First-principles data

Bi3SbGe2O10 (space group P1); r²SCAN; static dielectric constant 29.1
Cd2ZnO3 (space group No. 9), at p = 2.5 GPa; r²SCAN; a-axis length 5.909 Å; unit-cell edge length b 10.43 Å; cell parameter along the c axis 5.853 Å; volumetric mass density 6.543 g/cm³; nearest-neighbor distance averaged over all atoms 2.030 Å; d_min(Zn–first shell) 1.953 Å
Pt3S2 (space group No. 155); PBEsol; mean atomic volume 16.8 Å³ per atom
AlZr3Ti2 (space group No. 123); HSE06 (remark: without LO-TO splitting); maximum zone-center phonon frequency (no LO-TO splitting) 279 cm^-1